Calculated properties

The band of the umbrella of CH3 bonded to N (one mode per cell) at the reacting site before the step O-Hf(C5H5)(NMe2)(OH)* + H2O → O-Hf(C5H5)(OH)2* + HNMe2 (earlier: HfCp(NMe2)3 binds at O-H and loses NMe2 as HNMe2, then H2O replaces the grafted group's NMe2 with OH, releasing HNMe2) on α-cristobalite SiO2(101) with 4.9 single silanols per nm² (1.6 nm² cell) was studied in r²SCAN+rVV10 (remark: not checked against measurements), where its out-of-plane IR intensity per cell equals 0.0 km/mol. The band of the O-H stretch of OH bonded to Si (3 modes per cell) at the reacting site after the step O-H* + HfCl4 → O-HfCl3* + HCl on Si(111), with one OH on each top Si atom (1.2 nm² cell) was studied in PBEsol (remark: not checked against measurements; an idealized termination; the product may have lower forms; rough, from few k-points), where its infrared band strength per cell, summed over the two in-plane axes equals 220 km/mol.